Computed values

Formula & Space group & Case & Functional & Remark & Result \\
\hline
the aqueous cleavage of the Si-O bond of Si(OSiH3)2F-OSiH3 (a cluster model of SiO2) by H2F3⁻ & - & 3 further explicit waters, etchant at 1 mol/L, an alternative to the lowest path found, associative path & PBE0-D3(BJ)/SMD//B3LYP-D4 & this method missed its lab check & Gibbs energy barrier at 25 °C (largest rise from the reactants or any minimum reached first) 61.4 kJ/mol \\
w-AlN:Sc with Sc at 16.7% of cation sites & - & (0001) film, +3% epitaxial strain, one Al$_{40}$Sc$_8$N$_{48}$ SQS supercell, single-domain state & r2SCAN+rVV10 & not checked against measurements & piezoelectric constant e33 2.87 C/m²; piezoelectric constant e31 -0.57 C/m²; piezoelectric constant e15 -0.09 C/m²; piezoelectric constant e31,f of a clamped film -2.25 C/m² \\
hexagonal lanthanum(III) oxide & - & point defect $\mathrm{N_{i}}$, dopant-favourable growth limit, μ_N − μ_N(elemental) = -1.03 eV & r2SCAN with HSE06 band edges & a lower state may be missing; not checked against measurements & formation energy with Fermi level at valence band top (charge +3) -0.30 eV; formation energy with Fermi level at valence band top (charge +2) 0.83 eV; formation energy with Fermi level at valence band top (charge +1) 2.44 eV; formation energy with Fermi level at valence band top (charge 0) 4.62 eV; formation energy with Fermi level at valence band top (charge -1) 7.08 eV; formation energy with Fermi level at valence band top (charge -2) 10.82 eV \\
cubic W (wolfram) & Im-3m, No. 229 & jump of one solute Ga atom into a neighboring W vacancy, d = 2.74 Å, Δ(x, y, z) = (0.5, 0.5, 0.5) in fractional coordinates & RPBE & not checked against measurements & energy barrier 0.21 eV \\